Computed values

According to ωB97X-D3(BJ), gaseous Ni(CO)2(NCMe)⁺ (doublet, rearranged, cation of: (acetonitrile)dicarbonylnickel) has a Hirshfeld charge q(Ni) of 0.28 e and a Hirshfeld spin population ρ$_{spin}$(Ni) of 0.92.